Computed values

| compound | symmetry | functional | result |
|---|---|---|---|
| Ga9 La3 Zn2 | Immm | r²SCAN | Fermi-level DOS projected onto La 5d orbitals (per eV per La atom) 0.51; Fermi-level DOS projected onto La 4f orbitals (per eV per La atom) 0.090; Fermi-level DOS projected onto Zn 3d orbitals (per eV per Zn atom) 0.011; Fermi-level DOS projected onto Ga 4s orbitals (per eV per Ga atom) 0.042; Fermi-level DOS projected onto Ga 4p orbitals (per eV per Ga atom) 0.19 |
| 1:2 ordered perovskite barium cobalt tantalate | - | r²SCAN+U | magnitude of C_Q(Ta) 213 MHz; max. NQR freq. (Ta) 45.7 MHz |
| Cu2 Zn10 Zr1 | Fmmm | r²SCAN | bandwidth of hyperbolic dispersion 0.00 eV; mean imaginary part of the interband dielectric function from 800 to 2500 nm 44 |
| La3Pd2Sn4 | C2/m | r²SCAN | first-neighbor distance r(Pd–Sn) 2.71 Å; first-neighbor distance r(La–Pd) 3.15 Å; first-neighbor distance r(La–Sn) 3.32 Å |